DFT results

## amorphous InGaZnO4, Zn atom (bonded to 4 O; 3.68 Å from the defect) at interstitial H (charge +1; as a hydroxyl; nearest metals Ga at 2.4 Å, In at 2.5 Å, In at 2.7 Å, In at 2.9 Å and In at 3.0 Å)
r2SCAN results
remark: not checked against measurements; a learned potential made the glass; without the cell's charged background, about 0.2 eV higher per unit of positive charge; with the core hole its sign may differ
Zn 1s XPS binding energy shift (initial-state approximation) referenced to the mean of all Zn sites in the defect-free film: 0.26 eV
initial-state ΔBE(Zn 1s) vs. the same atom without the defect: -0.01 eV

## amorphous In-Ga-Zn oxide (In:Ga:Zn = 3:1:2), Zn atom (bonded to 4 O; 3.58 Å from the defect) at an O vacancy (charge 0; the missing O was bonded to 2 In and 1 Ga; nearest metals Ga at 1.5 Å, In at 1.8 Å, In at 2.5 Å, Ga at 3.4 Å and Zn at 3.5 Å)
r2SCAN results
remark: not checked against measurements; a learned potential made the glass; with the core hole its sign may differ
Zn 1s XPS binding energy shift (initial-state approximation) referenced to the mean of all Zn sites in the defect-free film: 0.09 eV
initial-state ΔBE(Zn 1s) vs. the same atom without the defect: -0.17 eV

## amorphous In-Zn oxide (In:Zn = 1:3), Zn atom (bonded to 4 O; 3.04 Å from the defect) at an O vacancy (charge 0; the missing O was bonded to 1 In and 3 Zn; nearest metals Zn at 1.7 Å, In at 1.9 Å, Zn at 1.9 Å, Zn at 2.2 Å and Zn at 3.0 Å)
r2SCAN results
remark: not checked against measurements; a learned potential made the glass; it may ionize in a larger cell; with the core hole its sign may differ
Zn 1s XPS binding energy shift (initial-state approximation) referenced to the mean of all Zn sites in the defect-free film: -0.22 eV
initial-state ΔBE(Zn 1s) vs. the same atom without the defect: -0.12 eV

## amorphous In-Ga-Zn-O (In:Ga:Zn = 2:1:2), Zn atom (bonded to 4 O; 3.74 Å from the defect) at interstitial H (charge -1; as a hydroxyl; nearest metals Ga at 2.5 Å, Ga at 2.6 Å, Zn at 2.7 Å, Zn at 2.7 Å and Zn at 3.0 Å)
r2SCAN results
remark: not checked against measurements; a learned potential made the glass; it may ionize in a larger cell; metals trap two of the electrons, and in HSE06 such forms are almost never as stable as charge +1; includes a lasting rearrangement of the glass; without the cell's charged background, about 0.2 eV higher per unit of positive charge; with the core hole its sign may differ
Zn 1s XPS binding energy shift (initial-state approximation) referenced to the mean of all Zn sites in the defect-free film: 0.04 eV
initial-state ΔBE(Zn 1s) vs. the same atom without the defect: -0.43 eV

## amorphous In-Ga-Zn-O (In:Ga:Zn = 1:1:4), Zn atom (bonded to 4 O; to 5 O without the defect; 3.62 Å from the defect) at an O vacancy (charge 0; the missing O was bonded to 1 In, 1 Ga and 1 Zn; nearest metals Ga at 1.4 Å, Zn at 1.5 Å, In at 2.8 Å, Ga at 3.3 Å and Zn at 3.5 Å)
r2SCAN results
remark: not checked against measurements; a learned potential made the glass; with the core hole its sign may differ
Zn 1s XPS binding energy shift (initial-state approximation) referenced to the mean of all Zn sites in the defect-free film: -0.38 eV
initial-state ΔBE(Zn 1s) vs. the same atom without the defect: -0.32 eV

## amorphous In-Ga-Zn oxide (In:Ga:Zn = 5:1:6), Zn atom (bonded to 4 O; 2.51 Å from the defect) at interstitial H (charge +1; as a hydroxyl; nearest metals Zn at 2.5 Å, Zn at 2.6 Å, In at 2.6 Å, In at 2.6 Å and In at 2.8 Å)
r2SCAN results
remark: not checked against measurements; a learned potential made the glass; without the cell's charged background, about 0.2 eV higher per unit of positive charge; with the core hole its sign may differ
Zn 1s XPS binding energy shift (initial-state approximation) referenced to the mean of all Zn sites in the defect-free film: 0.04 eV
initial-state ΔBE(Zn 1s) vs. the same atom without the defect: 0.19 eV

## a-GaZnO (Ga:Zn = 1:2), Zn atom (with a share of the trapped electrons; neighbours O at 1.96 and 2.01 Å; nearest metal Zn at 2.45 Å; 1.54 Å from the defect) at an O vacancy holding one H (charge -1; as H on metal; the missing O was bonded to 1 Ga and 3 Zn; nearest metals Zn at 1.5 Å, Zn at 1.6 Å, Zn at 1.8 Å, Zn at 2.0 Å and Zn at 3.3 Å)
r2SCAN results
remark: not checked against measurements; a learned potential made the glass; metals trap two of the electrons, and in HSE06 such forms are almost never as stable as charge +1; without the cell's charged background, about 0.2 eV higher per unit of positive charge; with the core hole its sign may differ
Zn 1s XPS binding energy shift (initial-state approximation) referenced to the mean of all Zn sites in the defect-free film: 1.30 eV
initial-state ΔBE(Zn 1s) vs. the same atom without the defect: 1.04 eV

## amorphous In-Zn oxide (In:Zn = 1:5), Zn atom (bonded to 4 O; 2.31 Å from the defect) at an O vacancy (charge 0; the missing O was bonded to 1 In and 4 Zn; nearest metals Zn at 1.7 Å, Zn at 1.7 Å, In at 2.3 Å, Zn at 2.3 Å and Zn at 2.4 Å)
r2SCAN results
remark: not checked against measurements; a learned potential made the glass; it may ionize in a larger cell; with the core hole its sign may differ
Zn 1s XPS binding energy shift (initial-state approximation) referenced to the mean of all Zn sites in the defect-free film: 0.08 eV
initial-state ΔBE(Zn 1s) vs. the same atom without the defect: 0.04 eV

## amorphous In-Ga-Zn-O (In:Ga:Zn = 1:3:2), Zn atom (bonded to 4 O; to 5 O without the defect; 3.99 Å from the defect) at an O vacancy (charge 0; the missing O was bonded to 2 In and 1 Ga; nearest metals Ga at 1.6 Å, In at 1.7 Å, In at 2.2 Å, Zn at 2.7 Å and Ga at 2.7 Å)
r2SCAN results
remark: not checked against measurements; a learned potential made the glass; with the core hole its sign may differ
Zn 1s XPS binding energy shift (initial-state approximation) referenced to the mean of all Zn sites in the defect-free film: -0.49 eV
initial-state ΔBE(Zn 1s) vs. the same atom without the defect: 0.15 eV

## amorphous In-Ga-Zn-O (In:Ga:Zn = 1:1:2), Zn atom (bonded to 4 O; to 5 O without the defect; 1.60 Å from the defect) at an O vacancy (charge 0; the missing O was bonded to 1 Ga and 2 Zn; nearest metals Ga at 1.5 Å, Zn at 1.6 Å, Zn at 1.7 Å, Zn at 3.2 Å and Ga at 3.3 Å)
r2SCAN results
remark: not checked against measurements; a learned potential made the glass; with the core hole its sign may differ
Zn 1s XPS binding energy shift (initial-state approximation) referenced to the mean of all Zn sites in the defect-free film: 0.56 eV
initial-state ΔBE(Zn 1s) vs. the same atom without the defect: 1.18 eV

## a-GaZnO (Ga:Zn = 1:5), Zn atom (bonded to 4 O; 2.81 Å from the defect) at an O vacancy holding one H (charge +1; as H on metal; the missing O was bonded to 1 Ga and 2 Zn; nearest metals Ga at 1.9 Å, Zn at 2.0 Å, Zn at 2.6 Å, Zn at 2.8 Å and Zn at 2.9 Å)
r2SCAN results
remark: not checked against measurements; a learned potential made the glass; includes a lasting rearrangement of the glass; without the cell's charged background, about 0.2 eV higher per unit of positive charge; with the core hole its sign may differ
Zn 1s XPS binding energy shift (initial-state approximation) referenced to the mean of all Zn sites in the defect-free film: -0.41 eV
initial-state ΔBE(Zn 1s) vs. the same atom without the defect: 0.25 eV

## amorphous In-Ga-Zn-O (In:Ga:Zn = 4:1:1), Zn atom (neighbours O at 1.89, 2.06, 2.10, 2.16 and 2.18 Å; nearest metal In at 2.96 Å), pristine, quenched model 3
r2SCAN results
remark: not checked against measurements; a learned potential made the glass
Zn 1s XPS binding energy shift (initial-state approximation) referenced to the mean of all Zn sites in the defect-free film: -0.21 eV

## amorphous In-Ga-Zn-O (In:Ga:Zn = 5:1:3), Zn atom (bonded to 4 O; 2.66 Å from the defect) at an O vacancy holding two H (charge +2; as one H on metal and a hydroxyl; the missing O was bonded to 3 In and 1 Ga; nearest metals Ga at 1.8 Å, In at 2.3 Å, In at 2.3 Å, In at 2.3 Å and In at 3.5 Å)
r2SCAN results
remark: not checked against measurements; a learned potential made the glass; without the cell's charged background, about 0.2 eV higher per unit of positive charge; with the core hole its sign may differ
Zn 1s XPS binding energy shift (initial-state approximation) referenced to the mean of all Zn sites in the defect-free film: 0.50 eV
initial-state ΔBE(Zn 1s) vs. the same atom without the defect: 0.23 eV

## amorphous In-Ga-Zn-O (In:Ga:Zn = 1:3:6), Zn atom (bonded to 3 O; to 4 O without the defect; 1.75 Å from the defect) at an O vacancy (charge 0; the missing O was bonded to 1 In and 2 Zn; nearest metals Zn at 1.6 Å, Zn at 1.7 Å, In at 1.9 Å, Zn at 3.0 Å and Zn at 3.0 Å)
r2SCAN results
remark: not checked against measurements; a learned potential made the glass; with the core hole its sign may differ
Zn 1s XPS binding energy shift (initial-state approximation) referenced to the mean of all Zn sites in the defect-free film: 0.85 eV
initial-state ΔBE(Zn 1s) vs. the same atom without the defect: 0.92 eV

## amorphous In-Ga-Zn-O (In:Ga:Zn = 4:2:3), Zn atom (bonded to 5 O; 3.73 Å from the defect) at interstitial H (charge +1; as a hydroxyl; nearest metals Zn at 2.3 Å, In at 2.6 Å, In at 2.6 Å, Zn at 2.6 Å and In at 3.0 Å)
r2SCAN results
remark: not checked against measurements; a learned potential made the glass; the structure isn't a minimum in HSE06; includes a lasting rearrangement of the glass; without the cell's charged background, about 0.2 eV higher per unit of positive charge; with the core hole its sign may differ
Zn 1s XPS binding energy shift (initial-state approximation) referenced to the mean of all Zn sites in the defect-free film: -0.02 eV
initial-state ΔBE(Zn 1s) vs. the same atom without the defect: -0.10 eV